r²SCAN+rVV10 gives free-standing Al2O3(100) (θ parent phase, C2/m, thickness of 6 cation layers) (indexed on a 11.8 × 2.9 × 5.6 Å cell, at -2% biaxial strain, bare) (remark: not checked against measurements) a surface energy (mean of both faces, relative to the equally strained crystal) of 0.92 J/m2, an energy relative to the bulk α (corundum, R-3c) phase without strain of 247.7 meV per cation, an energy of the equally strained crystal that it was cut from relative to the bulk α (corundum, R-3c) phase without strain of 97.6 meV per cation and a magnitude of the difference between its faces' vacuum levels of 0.00 eV.

PBEsol on r²SCAN+rVV10 geometries predicts that a freestanding polar orthorhombic (Pmn2_1) HfO2 (100) slab with 3 cation layers (indexed on a 3.4 × 5.1 × 3.8 Å cell, bare) (remark: not checked against measurements; it may have no barrier to the lower form; only metastable) has a surface energy (mean of both faces) of 2.02 J/m2, an energy relative to the bulk monoclinic (P21/c) phase of 1747.2 meV per cation and a magnitude of the difference between its faces' vacuum levels of 0.00 eV.

LDA on r²SCAN+rVV10 geometries predicts that an M-phase (P21/c) ZrO2 (110) film with 12 layers of metal ions and vacuum on both sides (bare) (remark: not checked against measurements) has a surface energy (mean of both faces) of 1.56 J/m2, an energy relative to the bulk monoclinic (P21/c) phase of 313.7 meV per cation and a magnitude of the difference between its faces' vacuum levels of 0.00 eV.

r²SCAN+rVV10 on rescaled PBEsol geometries predicts that the (1 1 -1) surface of Mo1 Si2 (C11b structure, unreconstructed, vicinal to (110), second lowest-energy edge termination in PBEsol at midway chemical potentials, whose least coordinated atom is Si with 5 neighbours, stoichiometric) (remark: not checked against measurements) has a surface energy of 2.77 J/m2.

LDA on r²SCAN+rVV10 geometries gives a β-Ga2O3(100) slab in vacuum (6 cation layers, bulk space group C2/m) (indexed on a 12.2 × 3.0 × 5.8 Å cell, 2×1 cell, with 1 × (O replaced by 2 F) on each face per 35 Å² cell) (remark: not checked against measurements) a surface energy (mean of both faces, relative to the crystal and free HF and H2O at 0 K) of 0.52 J/m2, an energy relative to the bulk β (C2/m) phase and free HF and H2O at 0 K of 95.1 meV per cation, an energy change from the bare film (per O replaced by 2 F, taking up HF and giving off H2O, negative if favorable) of -0.567 eV and a magnitude of the difference between its faces' vacuum levels of 0.00 eV.

PBEsol on r²SCAN+rVV10 geometries gives a freestanding (001)-oriented antipolar Pbca Hf0.5Zr0.5O2 thin film with a thickness of 8 cation layers (indexed on a 10.0 × 5.2 × 5.1 Å cell, Hf and Zr in alternate planes, bare) (remark: not checked against measurements) a surface energy (mean of both faces) of 1.77 J/m2, an energy relative to the bulk monoclinic (P21/c) phase of 404.2 meV per cation, an energy of the crystal that it was cut from relative to the bulk monoclinic (P21/c) phase of 41.1 meV per cation and a magnitude of the difference between its faces' vacuum levels of 0.00 eV.

r²SCAN on r²SCAN+rVV10 geometries gives an unsupported MgO(100) film (NaCl structure, Fm-3m, 8 cation layers) (2×2 cell, with 5 H2O taken up on each face per 35 Å² cell) (remark: the same calculation in r2SCAN+rVV10 missed its lab check) a surface energy (mean of both faces, relative to the crystal and free H2O at 0 K) of -0.92 J/m2 and an energy change from the bare film (per H2O taken up, negative if favorable) of -0.883 eV.

RPBE on rescaled PBEsol geometries gives the (375) face of Co1 Si2 (fluorite structure, unreconstructed, terrace ending in a whole Si-Co-Si layer, vicinal to (111), second lowest-energy edge termination in PBEsol at midway chemical potentials, whose least coordinated atom is Si with 5 neighbours, stoichiometric) (remark: not checked against measurements) a surface energy of 1.64 J/m2.

r²SCAN+rVV10 predicts that an unsupported GaN(110) film (NaCl structure, Fm-3m, 10 cation layers) (bare) (remark: not checked against measurements; it may have no barrier to the lower form; only metastable) has a surface energy (mean of both faces) of 2.36 J/m2, an energy relative to the bulk wurtzite (P63mc) phase of 1238.7 meV per cation, an energy above the lowest structure found for this film of 79 meV per cation and a magnitude of the difference between its faces' vacuum levels of 0.00 eV.

r²SCAN+rVV10//rev-vdW-DF2 gives the (100) face of tetragonal Mo5 Si3 in I4/mcm, no. 140 (outer planes as cut: Mo2/Si2/Mo2/Mo2 at depths of 0.0/0.9/1.4/1.9 Å, axes: 9.7 × 9.7 × 4.9 Å) (remark: not checked against measurements) a surface energy (at mid-range chemical potentials) of 3.44 J/m2.

one-shot HSE06 on r²SCAN+rVV10 orbitals and geometries predicts that a freestanding rutile-type SnO2 (P42/mnm) nanosheet with (100) faces and a thickness of 4 cation layers (bare) (remark: not checked against measurements) has a surface energy (mean of both faces) of 1.34 J/m2 and an energy relative to the bulk rutile (P42/mnm) phase of 637.1 meV per cation.

PBEsol on r²SCAN+rVV10 geometries predicts that a freestanding rutile-type GeO2 (P42/mnm) nanosheet with (100) faces and a thickness of 6 cation layers (bare) (remark: not checked against measurements) has a surface energy (mean of both faces) of 1.03 J/m2, an energy relative to the bulk rutile (P42/mnm) phase of 272.4 meV per cation and a magnitude of the difference between its faces' vacuum levels of 0.00 eV.